{"formula": "B-V2O5", "sg": "C2/c", "xc": "r2SCAN meta-GGA", "rms displacement at 298 K (V, a) [Å]": 0.065, "rms displacement at 298 K (V, b) [Å]": 0.063, "rms displacement at 298 K (V, c) [Å]": 0.062, "rms displacement at 298 K (O, a) [Å]": 0.074, "rms displacement at 298 K (O, b) [Å]": 0.078, "rms displacement at 298 K (O, c) [Å]": 0.081}
{"formula": "Cu3PSe4", "sg": "I-42m", "xc": "r2SCAN meta-GGA", "rms displacement at 298 K (Cu, c) [Å]": 0.128, "rms displacement at 298 K (Cu, perpendicular to c) [Å]": 0.130, "rms displacement at 298 K (P, c) [Å]": 0.087, "rms displacement at 298 K (P, perpendicular to c) [Å]": 0.088, "rms displacement at 298 K (Se, c) [Å]": 0.100, "rms displacement at 298 K (Se, perpendicular to c) [Å]": 0.098}
{"formula": "InTeI", "sg": "P21/c", "xc": "r2SCAN+rVV10", "rms displacement at 298 K (I, a) [Å]": 0.193, "rms displacement at 298 K (I, b) [Å]": 0.180, "rms displacement at 298 K (I, c) [Å]": 0.209}
{"formula": "Ca5In2P6", "sg": "Pbam", "xc": "r2SCAN meta-GGA", "rms displacement at 298 K (P, a) [Å]": 0.092, "rms displacement at 298 K (P, b) [Å]": 0.091, "rms displacement at 298 K (P, c) [Å]": 0.094}
{"formula": "La3(BO3)S3", "sg": "P-1", "xc": "r2SCAN meta-GGA", "rms displacement at 298 K (La, a) [Å]": 0.079, "rms displacement at 298 K (La, b) [Å]": 0.081, "rms displacement at 298 K (La, c) [Å]": 0.082, "rms displacement at 298 K (B, a) [Å]": 0.084, "rms displacement at 298 K (B, b) [Å]": 0.082, "rms displacement at 298 K (B, c) [Å]": 0.086}
{"formula": "AlBaSi4O3N5", "sg": "Cmc21", "xc": "r2SCAN meta-GGA", "rms displacement at 298 K (Ba, a) [Å]": 0.120, "rms displacement at 298 K (Ba, b) [Å]": 0.118, "rms displacement at 298 K (Ba, c) [Å]": 0.090, "rms displacement at 298 K (Al, a) [Å]": 0.068, "rms displacement at 298 K (Al, b) [Å]": 0.060, "rms displacement at 298 K (Al, c) [Å]": 0.071}
{"formula": "YbCu2", "sg": "Imma", "xc": "r2SCAN meta-GGA", "rms displacement at 298 K (Yb, a) [Å]": 0.097, "rms displacement at 298 K (Yb, b) [Å]": 0.088, "rms displacement at 298 K (Yb, c) [Å]": 0.092, "rms displacement at 298 K (Cu, a) [Å]": 0.093, "rms displacement at 298 K (Cu, b) [Å]": 0.114, "rms displacement at 298 K (Cu, c) [Å]": 0.098}
{"formula": "Cs2Gd6N2Te7", "sg": "C2/m", "xc": "r2SCAN+rVV10", "rms displacement at 298 K (N, a) [Å]": 0.094, "rms displacement at 298 K (N, b) [Å]": 0.101, "rms displacement at 298 K (N, c) [Å]": 0.092, "rms displacement at 298 K (Te, a) [Å]": 0.118, "rms displacement at 298 K (Te, b) [Å]": 0.101, "rms displacement at 298 K (Te, c) [Å]": 0.122}
{"formula": "AlGeTe", "sg": "R-3m", "xc": "r2SCAN+rVV10", "rms displacement at 298 K (Al, c) [Å]": 0.122, "rms displacement at 298 K (Al, perpendicular to c) [Å]": 0.116, "rms displacement at 298 K (Ge, c) [Å]": 0.115, "rms displacement at 298 K (Ge, perpendicular to c) [Å]": 0.109, "rms displacement at 298 K (Te, c) [Å]": 0.132, "rms displacement at 298 K (Te, perpendicular to c) [Å]": 0.108}
{"formula": "VSrO3", "sg": "P21/m", "xc": "r2SCAN+U", "rms displacement at 298 K (Sr, a) [Å]": 0.100, "rms displacement at 298 K (Sr, b) [Å]": 0.078, "rms displacement at 298 K (Sr, c) [Å]": 0.093, "rms displacement at 298 K (V, a) [Å]": 0.080, "rms displacement at 298 K (V, b) [Å]": 0.069, "rms displacement at 298 K (V, c) [Å]": 0.078}
{"formula": "InYBa3S6", "sg": "R-3c", "xc": "r2SCAN+rVV10", "rms displacement at 298 K (Ba, c) [Å]": 0.099, "rms displacement at 298 K (Ba, perpendicular to c) [Å]": 0.097, "rms displacement at 298 K (Y, c) [Å]": 0.079, "rms displacement at 298 K (Y, perpendicular to c) [Å]": 0.091, "rms displacement at 298 K (In, c) [Å]": 0.078, "rms displacement at 298 K (In, perpendicular to c) [Å]": 0.091}
{"formula": "CrSb3(PO4)6", "sg": "R3", "xc": "r2SCAN+U", "rms displacement at 298 K (O, c) [Å]": 0.105, "rms displacement at 298 K (O, perpendicular to c) [Å]": 0.097}
{"formula": "Mg3SrSi2", "sg": "C2/m", "xc": "r2SCAN meta-GGA", "rms displacement at 298 K (Sr, a) [Å]": 0.107, "rms displacement at 298 K (Sr, b) [Å]": 0.103, "rms displacement at 298 K (Sr, c) [Å]": 0.110, "rms displacement at 298 K (Mg, a) [Å]": 0.100, "rms displacement at 298 K (Mg, b) [Å]": 0.104, "rms displacement at 298 K (Mg, c) [Å]": 0.110}
{"formula": "Tb4N2Se3", "sg": "C2/m", "xc": "r2SCAN meta-GGA", "rms displacement at 298 K (Tb, a) [Å]": 0.078, "rms displacement at 298 K (Tb, b) [Å]": 0.072, "rms displacement at 298 K (Tb, c) [Å]": 0.075, "rms displacement at 298 K (N, a) [Å]": 0.088, "rms displacement at 298 K (N, b) [Å]": 0.078, "rms displacement at 298 K (N, c) [Å]": 0.082}
{"formula": "Tl2MnF5·H2O", "sg": "Cmcm", "xc": "r2SCAN+U+rVV10", "rms displacement at 298 K (Tl, a) [Å]": 0.155, "rms displacement at 298 K (Tl, b) [Å]": 0.155, "rms displacement at 298 K (Tl, c) [Å]": 0.144, "rms displacement at 298 K (Mn, a) [Å]": 0.124, "rms displacement at 298 K (Mn, b) [Å]": 0.120, "rms displacement at 298 K (Mn, c) [Å]": 0.084}
{"formula": "CsVS2", "sg": "C2/c", "xc": "r2SCAN+rVV10", "rms displacement at 298 K (S, a) [Å]": 0.139, "rms displacement at 298 K (S, b) [Å]": 0.148, "rms displacement at 298 K (S, c) [Å]": 0.112}
{"formula": "FeCs2O4", "sg": "Pnma", "xc": "r2SCAN+U", "rms displacement at 298 K (Cs, a) [Å]": 0.148, "rms displacement at 298 K (Cs, b) [Å]": 0.144, "rms displacement at 298 K (Cs, c) [Å]": 0.145, "rms displacement at 298 K (Fe, a) [Å]": 0.122, "rms displacement at 298 K (Fe, b) [Å]": 0.120, "rms displacement at 298 K (Fe, c) [Å]": 0.119}
{"formula": "Ti3C2N", "sg": "Immm", "xc": "r2SCAN meta-GGA", "rms displacement at 298 K (N, a) [Å]": 0.057, "rms displacement at 298 K (N, b) [Å]": 0.058, "rms displacement at 298 K (N, c) [Å]": 0.056}
{"formula": "SnZrS3", "sg": "Pnma", "xc": "r2SCAN+rVV10", "rms displacement at 298 K (Zr, a) [Å]": 0.105, "rms displacement at 298 K (Zr, b) [Å]": 0.087, "rms displacement at 298 K (Zr, c) [Å]": 0.111, "rms displacement at 298 K (Sn, a) [Å]": 0.123, "rms displacement at 298 K (Sn, b) [Å]": 0.112, "rms displacement at 298 K (Sn, c) [Å]": 0.172}
{"formula": "CrBeEr3S7", "sg": "P63", "xc": "r2SCAN meta-GGA", "rms displacement at 298 K (Er, c) [Å]": 0.087, "rms displacement at 298 K (Er, perpendicular to c) [Å]": 0.089, "rms displacement at 298 K (Be, c) [Å]": 0.086, "rms displacement at 298 K (Be, perpendicular to c) [Å]": 0.097, "rms displacement at 298 K (Cr, c) [Å]": 0.073, "rms displacement at 298 K (Cr, perpendicular to c) [Å]": 0.075}
{"formula": "TlTeF5", "sg": "Pnma", "xc": "r2SCAN+rVV10", "rms displacement at 298 K (F, a) [Å]": 0.190, "rms displacement at 298 K (F, b) [Å]": 0.190, "rms displacement at 298 K (F, c) [Å]": 0.183}
{"formula": "Fe4Zr4Si7", "sg": "I4/mmm", "xc": "r2SCAN meta-GGA", "rms displacement at 298 K (Zr, c) [Å]": 0.054, "rms displacement at 298 K (Zr, perpendicular to c) [Å]": 0.059, "rms displacement at 298 K (Fe, c) [Å]": 0.059, "rms displacement at 298 K (Fe, perpendicular to c) [Å]": 0.058, "rms displacement at 298 K (Si, c) [Å]": 0.081, "rms displacement at 298 K (Si, perpendicular to c) [Å]": 0.064}
{"formula": "SnCa5Se6", "sg": "C2/m", "xc": "r2SCAN+rVV10", "rms displacement at 298 K (Ca, a) [Å]": 0.100, "rms displacement at 298 K (Ca, b) [Å]": 0.100, "rms displacement at 298 K (Ca, c) [Å]": 0.100, "rms displacement at 298 K (Sn, a) [Å]": 0.109, "rms displacement at 298 K (Sn, b) [Å]": 0.110, "rms displacement at 298 K (Sn, c) [Å]": 0.109}
{"formula": "Na3BiO4", "sg": "P2/c", "xc": "r2SCAN meta-GGA", "rms displacement at 298 K (O, a) [Å]": 0.087, "rms displacement at 298 K (O, b) [Å]": 0.085, "rms displacement at 298 K (O, c) [Å]": 0.086}